DFT results

DFT-r2SCAN gives monoclinic C₄Hf₁₁N₁₆Sc₉ (C2/m) a mass density of 9.40 g/cc, a formation energy with respect to competing phases of 22 meV atom⁻¹, a cohesive energy of 7.25 eV per atom and a DOS(EF) of 0.16 per eV per atom.
r²SCANh predicts that orthorhombic indium aluminum nitride InAlN₂ (Pmc2₁) has a formation energy of -0.84 eV per atom.